DFT results

At the binary-encounter-Bethe (BEB) theory on Hartree-Fock orbitals with an ωB97M-V threshold level, gaseous AuMe(PF3) (name: methyl(trifluorophosphine)gold) (remark: not checked against measurements; Hartree-Fock's electronic state may differ from DFT's) shows a total electron-impact ionization cross section at 70 eV of 12.9 Å², a total electron-impact ionization cross section at 100 eV of 13.2 Å², a total electron-impact ionization cross section at 200 eV of 11.3 Å², a total electron-impact ionization cross section at 500 eV of 7.12 Å² and a total electron-impact ionization cross section at 1000 eV of 4.45 Å².